## In2Ga3AlAs6 [Pm], Cd substituting for Ga (site 1 of 3), 1 in 6
optB86b-vdW results
calculated ε(lowest unoccupied) − ε(highest occupied): 0.000 eV

## PtHgSn [F-43m]
PET-OMat-S (machine-learned potential) results
atomic volume: 23.3 Å³ per atom

## hexagonal TaMoCN [No. 187], B on the C site, 25% B-doped
revTPSS results
electronic DOS in a window of about ±0.4 eV centered on the Fermi energy: 0.528 states/eV per atom

## monoclinic ordered Sn₀.₁Si₀.₉ [No. 8], neutral Si vacancy defect (site 8 of 9), 30-atom simulation cell, Sn-rich chemical potentials
r2SCAN results
formation energy E_f: 3.99 eV